{"compound": "sinoite (Si2ON2)", "system": "P interstitial (P_i)", "method": "HSE06", "d_min(P–O), q = +3 [Å]": 1.71, "d_min(P–O), q = +2 [Å]": 1.79, "d_min(P–N), q = +1 [Å]": 1.94, "d_min(P–O), q = 0 [Å]": 1.52, "d_min(P–O), q = -1 [Å]": 1.57, "d_min(P–Si), q = -3 [Å]": 2.28}
{"compound": "ordered Hf0.5Zr0.5O2", "space_group": "No. 65", "system": "substitutional P impurity at the Zr site (P_Zr)", "method": "HSE06", "d_min(P–O), q = +1 [Å]": 1.56, "P displacement from the ideal lattice site, charge state +1 [Å]": 0.69, "d_min(P–O), q = -1 [Å]": 1.67, "P displacement from the ideal lattice site, charge state -1 [Å]": 0.54}
{"compound": "yttrium aluminum garnet (Y3Al5O12)", "system": "substitutional P impurity at the Al site (P_Al), Wyckoff position 24d, coordinated by 4 O at an average distance of 1.77 Å", "method": "DD-RSH-CAM", "d_min(P–O), q = +2 [Å]": 1.53, "P displacement from the ideal lattice site, charge state +2 [Å]": 0.00, "d_min(P–O), q = 0 [Å]": 1.57, "P displacement from the ideal lattice site, charge state 0 [Å]": 1.07}
{"compound": "rutile TiO2", "space_group": "P42/mnm", "system": "interstitial P", "method": "r2SCAN", "d_min(P–O), q = +5 [Å]": 1.52, "d_min(P–O), q = +4 [Å]": 1.52}
{"compound": "rhombohedral YOF", "system": "substitutional P impurity at the F site (P_F)", "method": "HSE06", "d_min(P–O), q = +6 [Å]": 1.53, "P displacement from the ideal lattice site, charge state +6 [Å]": 1.76, "d_min(P–O), q = +4 [Å]": 1.60, "P displacement from the ideal lattice site, charge state +4 [Å]": 0.49, "d_min(P–O), q = +2 [Å]": 1.68, "P displacement from the ideal lattice site, charge state +2 [Å]": 0.44}
{"compound": "WO3", "space_group": "No. 14", "system": "substitutional P impurity at the W site (P_W)", "method": "HSE06", "d_min(P–O), q = -1 [Å]": 1.51, "P displacement from the ideal lattice site, charge state -1 [Å]": 0.51}
{"compound": "rhombohedral LiNbO3", "space_group": "No. 161", "system": "substitutional P impurity at the Li site (P_Li)", "method": "HSE06", "d_min(P–O), q = 0 [Å]": 1.67, "P displacement from the ideal lattice site, charge state 0 [Å]": 1.01}
{"compound": "cubic Y2O3", "space_group": "No. 206", "system": "substitutional P impurity at the Y site (P_Y), Wyckoff position 24d, coordinated by 6 O at an average distance of 2.28 Å", "method": "r2SCAN", "d_min(P–O), q = +2 [Å]": 1.57, "P displacement from the ideal lattice site, charge state +2 [Å]": 0.43, "d_min(P–O), q = 0 [Å]": 1.67, "P displacement from the ideal lattice site, charge state 0 [Å]": 0.45}
{"compound": "monoclinic HfO2", "space_group": "No. 14", "system": "substitutional P impurity at the O site (P_O), at the 4e position, surrounded by 3 hafnium and 1 oxygen atoms averaging 2.19 Å away", "method": "r2SCAN", "d_min(P–O), q = +5 [Å]": 1.58, "P displacement from the ideal lattice site, charge state +5 [Å]": 1.34, "d_min(P–O), q = +3 [Å]": 1.66, "P displacement from the ideal lattice site, charge state +3 [Å]": 1.33, "d_min(P–O), q = +1 [Å]": 1.79, "P displacement from the ideal lattice site, charge state +1 [Å]": 1.33}
{"compound": "α-quartz GeO2", "system": "P interstitial (P_i)", "method": "DD-RSH-CAM", "remark": "this charge state isn't settled", "d_min(P–O), q = +5 [Å]": 1.49, "d_min(P–O), q = +4 [Å]": 1.51, "d_min(P–O), q = +1 [Å]": 1.52, "d_min(P–O), q = -1 [Å]": 1.54}
{"compound": "cubic SrTiO3", "space_group": "No. 221", "system": "substitutional P impurity at the Ti site (P_Ti)", "method": "DD-RSH-CAM", "d_min(P–O), q = +1 [Å]": 1.74, "P displacement from the ideal lattice site, charge state +1 [Å]": 0.00, "d_min(P–O), q = -1 [Å]": 1.63, "P displacement from the ideal lattice site, charge state -1 [Å]": 0.53}
{"compound": "ZnInGaO4", "space_group": "No. 160", "system": "substitutional P impurity at the Ga site (P_Ga)", "method": "r2SCAN", "d_min(P–O), q = +2 [Å]": 1.62, "P displacement from the ideal lattice site, charge state +2 [Å]": 0.04}
{"compound": "cubic Sc2O3", "space_group": "No. 206", "system": "P interstitial (P_i)", "method": "HSE06", "d_min(P–O), q = +5 [Å]": 1.53, "d_min(P–O), q = +3 [Å]": 1.61, "d_min(P–O), q = +1 [Å]": 1.71, "d_min(P–O), q = -1 [Å]": 1.66}